When a Zn atom (bonded to 4 O; 2.47 Å from the defect) at interstitial H (charge -1; as H on metal; nearest metals Zn at 1.6 Å, In at 1.9 Å, Zn at 2.5 Å, Ga at 3.5 Å and Ga at 3.5 Å) in a-InGaZnO$_{4}$ is calculated with LAK on r2SCAN geometries (remark: such values missed their lab check; a learned potential made the glass; usually not the lowest form at this charge), the quadrupole coupling C_Q of ⁶⁷Zn is 22.1 MHz.
We ran r2SCAN+rVV10 on zinc blende GaN with Li on 12.5% of the cation sites and P on 12.5% of the cation sites (stress-free, one quasi-random Ga36Li6P6N48 cell) (remark: not checked against measurements) and found that its energy relative to the wurtzite phase is -88.3 meV per formula unit.
We ran HSE06 ΔSCF on r2SCAN+rVV10 geometries on a Ti atom (in C9H21O3Ti; bonded to 3 O, and to 3 O of the surface) of the adsorbed product of the step O-H* + Ti(OiPr)4 → O-Ti(OiPr)3* + iPrOH on hydroxylated β-Ga$_{2}$O$_{3}$(010) surface with 5.8 terminal and 5.8 bridging OH groups per nm² (coverage 0.73 per nm²) (remark: not checked against measurements; the product may have lower forms; less sure for a transition metal in a compound) and found that its core-level Ti 2p3/2 binding-energy shift (relative to Ti bonded to 4 O in gaseous Ti(OiPr)4) is 0.78 eV.
We ran r2SCAN with HSE06 band edges + a hydrogenic model with r2SCAN's band mass on Er$_{Zn}$ in sphalerite (ZnS) (remark: the host's gap may be too narrow; this method missed its lab check; 4f levels left out) and found that its transition level above valence band (+1/0) is 3.34 eV and its transition level below conduction band (+1/0) is 0.04 eV.